Computed values

As<sub>2</sub>MnNi [P-3m1, no. 164], transition: Néel; PBE linear response, Monte Carlo; AFM transition temperature T_N from linear-response J<sub>ij</sub> 509 K